C13H11N (Pc); r2SCAN+rVV10 shifted to the HSE06 gap; static refractive index n(0): 1.93; high-frequency dielectric constant ε_∞: 3.72; index of refraction at 589 nm: 2.07; double refraction at long wavelengths: 0.654; birefringence at 589 nm: 0.905; photon energy hν at the 1 per micron onset of direct absorption: 3.19 eV